Calculated properties

compound & space group & system & method & remark & net spin on the atom (in its Voronoi cell) [electrons] & net s spin on the atom (in its PAW sphere) [electrons] & net p spin on the atom (in its PAW sphere) [electrons] & net d spin on the atom (in its PAW sphere) [electrons] \\
\hline
polar orthorhombic hafnium oxide & No. 29 & Sr–Ta defect pair (Sr_{Hf}–Ta_{Hf}), charge 0, spin 1/2, about C1 symmetry, nucleus: Hf with 7 O at 2.02 to 2.25 Å, 2.08 Å from the atom with the most spin & HSE & this charge is never the stable one; the electron may be partly the host's own & -0.013 & -0.001 & -0.001 & -0.013 \\